At the LAK on r2SCAN geometries level, an In atom (neighbours O at 2.13, 2.14, 2.18, 2.23, 2.24 and 2.26 Å; nearest metal Ga at 3.04 Å; 4.94 Å from the defect) at an O vacancy (charge +1; the missing O was bonded to 2 In and 1 Ga; nearest metals Ga at 1.8 Å, In at 2.4 Å, In at 3.0 Å, Zn at 3.1 Å and In at 3.4 Å) in amorphous InGaZnO4 of low density (5.53 g/cm³) (remark: a learned potential made the glass; it may ionize in a larger cell; this form is never the stable one in HSE06) shows a s-projected atomic spin population (PAW sphere) of 0.004 electrons, a p component of the local spin magnetization in the PAW sphere of 0.002 electrons and a net spin of d character in the atom's projector augmented-wave sphere of 0.001 electrons.